First-principles data

| formula | symmetry | system | method | remark | result |
|---|---|---|---|---|---|
| the gas-phase abstraction AlH(CH3)2 + CF3 → Al(CH3)2 + CHF3 | - | - | PBE0-D3(BJ)//ωB97X-D3(BJ) | - | Δ<sub>r</sub>H(298 K) -88.9 kJ mol⁻¹ |
| unsupported (111) nanosheet comprising 6 cationic layers of m-ZrO<sub>2</sub> (P21/c) | - | bare, defects per 49 Å²: 1 Sr on Zr and 1 V_O, dopant position: cation layer 1 (surface) | one-shot HSE06 on r2SCAN+rVV10 orbitals and geometries | not checked against measurements; the k-mesh can miss a band edge | ionization energy of the surface near the dopants 7.20 eV; E<sub>vac</sub> − E<sub>VBM</sub> at the far surface 7.54 eV; χ (dopant-side surface) 2.09 eV; electron affinity of the far surface 2.43 eV; calculated band-gap energy (counting any surface states) 5.11 eV |
| wurtzite OZn | P6<sub>3</sub>mc | lead-for-zinc substitution, charge q = 0, n<sub>def</sub> = 1×10²⁰ cm⁻³ | HSE06 (partly with r2SCAN force constants) + T-matrix and Boltzmann transport | the same calculation in r2SCAN missed its lab check | average inverse relaxation time for phonon-defect scattering at 1.5 THz (mass term only) 10 ns⁻¹; average inverse relaxation time for phonon-defect scattering at 2 THz (mass term only) 87 ns⁻¹; average inverse relaxation time for phonon-defect scattering at 3 THz (mass term only) 34 ns⁻¹; average inverse relaxation time for phonon-defect scattering at 4 THz (mass term only) 30 ns⁻¹ |
| clean (0001) surface of cobalt | - | intact adsorbed WCl5, surface concentration Γ = 1.19 nm⁻² | r2SCAN on r2SCAN+rVV10 geometries | - | Φ_(surface+adsorbate) 5.42 eV |
| monoclinic O<sub>2</sub>Zr | P2<sub>1</sub>/c | pair made of an aluminum-for-zirconium substitution and an aluminum-for-zirconium substitution, minimum-energy configuration at every charge state | HSE06 | not checked against measurements | change in defect formation energy at -1.5% volumetric strain under hydrostatic deformation, charge state 0 -178 meV; change in defect formation energy at +1.5% volumetric strain under hydrostatic deformation, charge state 0 149 meV; formation energy at -2% (001) biaxial strain relative to the unstrained crystal, q = 0 -832 meV; formation energy at +2% (001) biaxial strain relative to the unstrained crystal, q = 0 530 meV; change in defect formation energy at -1% strain under uniaxial stress along [100], charge state 0 -81 meV; change in defect formation energy at +1% strain under uniaxial stress along [100], charge state 0 74 meV |
| reaction Ni(iPr-dad)2* → Ni(CH3CH(CH3)NCHCHNC(CH3)CH3)(iPr-dad)* + H* on Al/Ni-terminated NiAl(110) precovered with 21.9 Ni per nm² | - | 1.64 nm² cell, iPr-dad: 1,4-diisopropyl-1,4-diazabutadiene | r2SCAN+rVV10//rev-vdW-DF2 | the same calculation in rev-vdW-DF2 missed its lab check on clean surfaces' barriers; may include the slab's own magnetism | barrier height from the adsorbed reactant to the transition state 0.69 eV; transition-state energy relative to the gas-phase reactant -2.50 eV |
| AlN(0001), with OH on three in four of the top Al atoms and H2O on the rest | - | surface O atom (bonded to H and Al; accepting an H bond from O, donating an H bond to Cl; 0.1 Å below the adsorbate-free surface's top heavy atom) beside reacted SiH2Cl2 (split into ClH2Si (on O) and Cl (with no bond to the surface)), coverage 1.00 per nm² | r2SCAN+rVV10 | the slab has an unscreened polarization field; the surface is metastable, as it has a lower form; other products may be lower | length of the O–H bond 0.96 Å; length of the O–Al bond 1.74 Å; r(H···Cl) as hydrogen-bond donor 2.28 Å; H···acceptor distance of the hydrogen bond accepted from O 1.63 Å |
| Ge(100)-(2×1):H,OH (one OH and one H per dimer, every OH on the same side of the row) after substituting F for 0.8 OH per nm² | - | reaction OH(surface) + 1/2 F2(g) → F(surface) + 1/2 O2(g) + 1/2 H2(g), 1.28 nm² supercell | r2SCAN+rVV10 | this method missed its lab check on metals | mean ΔE<sub>rxn</sub> from zero up to this coverage -0.62 eV |
| cubic Pt | Fm-3m | close-packed step with a triangular microfacet (type B) between (111) terraces, obtained from the unreconstructed stepped (221) surface with single-layer steps and 8.0 Å terraces | PBEsol | - | step relaxation energy per period (unrelaxed minus relaxed) 263 meV; number of missing neighbors within 3.32 Å per step period, in excess of those of the terraces 2; period along the step edge 2.77 Å; height difference between adjacent terraces 2.26 Å |
| F diffusion into the Si/Ti-terminated Ti<sub>5</sub>Si<sub>3</sub>(0001) surface | - | initial state: most stable subsurface site down to 2.15 Å, final state: most stable site 2.15–4.3 Å deep, moving atom: the most weakly adsorbed of 5 F per cell (10.4 nm⁻²), others remain adsorbed | rev-vdW-DF2 + harmonic transition-state theory | not checked against measurements | log₁₀ rate constant (s⁻¹) at 200 °C -2.7; log₁₀ rate constant (s⁻¹) at 300 °C 0.0; log₁₀ rate constant (s⁻¹) at 400 °C 1.8 |
| Ni4 cluster adsorbed on clean TiC(100) | - | - | r2SCAN+rVV10 | this method missed its lab check; reactions weren't searched for, so a lower one may exist | energy difference E(surface bonds broken) − E(lowest intact form) -0.02 eV |
| unsupported (111) nanosheet comprising 6 cationic layers of m-Hf<sub>0.5</sub>Zr<sub>0.5</sub>O<sub>2</sub> (P21/c) | - | Hf and Zr in alternate planes, bare, doped with 2 N for O and 1 O vacancy per 49 Å² cell, dopants in the middle layers | PBEsol on r2SCAN+rVV10 geometries | not checked against measurements | E<sub>sol</sub> (NH<sub>3</sub> in, H<sub>2</sub>O out) 2.949 eV per N; absolute value of the change in the vacuum potential jump on dopant incorporation 0.00 eV |
| near-interface V_As at the cation-terminated In<sub>0.5</sub>Ga<sub>0.5</sub>As(001)/Al<sub>2</sub>O<sub>3</sub> interface | - | 2.0 Å below interface 1 on the In<sub>0.5</sub>Ga<sub>0.5</sub>As side, top Al<sub>2</sub>O<sub>3</sub>/cation-terminated In<sub>0.5</sub>Ga<sub>0.5</sub>As(001) interface | r2SCAN | one site in one model; one charge is only metastable; includes a wider rearrangement of the stack; the same calculation in HSE06 missed its lab check | thermodynamic charge transition level ε(-1/-3) referenced to the In<sub>0.5</sub>Ga<sub>0.5</sub>As valence band maximum 1.24 eV; thermodynamic charge transition level ε(-2/-3) referenced to the In<sub>0.5</sub>Ga<sub>0.5</sub>As valence band maximum 0.96 eV |
| amorphous SiO<sub>2</sub> with 4.1 OH/nm² | - | band of the torsion of OH bonded to Si (one mode per cell) at the reacting site before the step O-H* + SiMe3(OEt) → O-SiMe2(OEt)* + CH4, 1.5 nm² surface cell | rev-vdW-DF2 | not checked against measurements; one small patch, and a learned potential made the glass; less sure, as it couples to atoms that were held | infrared intensity per cell for polarization perpendicular to the surface 18 km/mol |
| OH-terminated α-Al<sub>2</sub>O<sub>3</sub>(1-102) with 4.1 terminal OH nm⁻² and 4.1 bridging OH nm⁻² | - | band of the bend of OH bonded to Al (the higher in wavenumber of 2 such; one mode per cell) at the reacting site after the step O-H* + HfCl4 → O-HfCl3* + HCl, 1.2 nm² surface cell | r2SCAN+rVV10 | such values missed their lab check in r2SCAN+rVV10; the product may have lower forms; less sure, as it couples to atoms that were held | harm. freq. 780 cm-1; harmonic frequency with H replaced by D 587 cm-1 |
| gaseous WCl2Br | - | name: bromodichlorotungsten | G0W0@ωB97X-D3(BJ)//ωB97X-D3(BJ) | not checked against measurements | binding energy of occupied level 1 counted down from the HOMO, degenerate levels counted once 8.5 eV; binding energy of occupied level 2 counted down from the HOMO, degenerate levels counted once 9.5 eV; binding energy of occupied level 3 counted down from the HOMO, degenerate levels counted once 11.5 eV; binding energy of occupied level 4 counted down from the HOMO, degenerate levels counted once 12.0 eV; binding energy of occupied level 5 counted down from the HOMO, degenerate levels counted once 12.4 eV; binding energy of occupied level 6 counted down from the HOMO, degenerate levels counted once 12.9 eV |